Calculated properties

Q: What does DFT-r2SCAN give for the (100) surface of HfTiGeSi3 [C2] (8.6 Å film)?
A: The avg. NN distance r$_{NN}$ is 2.524 Å, the geometric slab thickness excluding atomic radii is 6.812 Å and the minimum interatomic distance is 2.400 Å.

Q: What does DFT-r2SCAN give for a (100) slab of Ag$_2$HgSiTe$_4$ [I$\bar{4}$2m] (15.7 Å thick film)?
A: The avg. NN distance r$_{NN}$ is 2.614 Å, the geometric slab thickness excluding atomic radii is 15.98 Å and the minimum interatomic distance is 2.463 Å.

Task: estimate the DFT-PBE result for a (001) slab of Al$_2$Cu$_3$ [C2/m] (12.9 Å thick film).
Answer: avg. NN distance r$_{NN}$ 2.527 Å, geometric slab thickness excluding atomic radii 11.52 Å and minimum interatomic distance 2.471 Å

Q: What does DFT-PBEsol give for a (100) slab of ThCr2Si2-type As$_2$BaPd$_2$ (4.4 Å thick film)?
A: The avg. NN distance r$_{NN}$ is 2.580 Å, the geometric slab thickness excluding atomic radii is 2.397 Å and the minimum interatomic distance is 2.468 Å.